DFT results

MnNi2Ga3 in P4/mmm (on the lattice of MnNi2Al3) was studied in MACE-MPA-0 (machine-learned potential), where its bulk modulus equals 153 GPa.
CaLa₂Ni₄Ga₂ in C2/m was studied in MACE-MPA-0 (machine-learned potential), where its bulk modulus equals 68 GPa.
Ga₂In₂As₃Sb in P3m1 was studied in r²SCAN, where its bulk modulus equals 58 GPa.
Within PET-MAD-S 1.6 (machine-learned potential), Cu₂ZnGeS₄ in Aem2 is found to have a bulk modulus of 75 GPa.
PdAu₆Sn in I4/mmm was studied in GGA-PBEsol, where its bulk modulus equals 160 GPa.
PbCdSe₂ in Pmmn was studied in r2SCAN+rVV10, where its bulk modulus equals 27 GPa.
Within PET-MAD-S 1.6 (machine-learned potential), MoPd4 in I4/mmm is found to have a bulk modulus of 182 GPa.
Within GGA-PBEsol, SrCuAsF in P4/nmm is found to have a bulk modulus of 67 GPa.
Within PET-OMat-S (machine-learned potential), InAg₂Sn₄ in C2/m is found to have a bulk modulus of 46 GPa.
Within rVV10, NbMn₂Fe in P4/mmm is found to have a bulk modulus of 204 GPa.
Cs₂NiF₅ in P4/mmm was studied in r²SCAN, where its bulk modulus equals 26 GPa.
Within GGA-PBEsol, Al₆N₄PAs in P3m1 (in the Ga₆N₄PAs lattice) is found to have a bulk modulus of 102 GPa.
LiMgAl₄ in F4̄3m was studied in MACE-MPA-0 (machine-learned potential), where its bulk modulus equals 51 GPa.
Lu₃NiGa₂In₃ in P6̄2m was studied in PET-OMat-S (machine-learned potential), where its bulk modulus equals 77 GPa.
Within rVV10, CdAsI in P2₁/m is found to have a bulk modulus of 23 GPa.
Within HSE, Ag4SnSb in P4mm is found to have a bulk modulus of 74 GPa.
Within GGA-PBEsol, Sb₄Te₃ in R3̄m is found to have a bulk modulus of 44 GPa.
CrNi₂AuN in P4/mmm was studied in GGA-PBEsol (remark: not the ground state), where its bulk modulus equals 220 GPa.
LiLuNiSi in F4̄3m was studied in DFT-LDA, where its bulk modulus equals 123 GPa.
Within SevenNet-0 (machine-learned potential), Ti₃Ir in Immm is found to have a bulk modulus of 171 GPa.
Within GGA-PBEsol, V₁₁Mn in Immm is found to have a bulk modulus of 206 GPa.
PtCuAl₂ in Cmme was studied in GGA-PBEsol, where its bulk modulus equals 167 GPa.
Within PET-OMat-S (machine-learned potential), Y₃Ru₂Al in P4/mmm (in the Y₃Ru₂In lattice) is found to have a bulk modulus of 70 GPa.
Within PET-OMat-S (machine-learned potential), Ba₃SrCo₂O₉ in P3̄m1 is found to have a bulk modulus of 81 GPa.